hBN with C on B(0,0) B(1,2) N(1,1) N(1,2) / ΔSCF with r2SCAN / triplet above the ground state 1.29 eV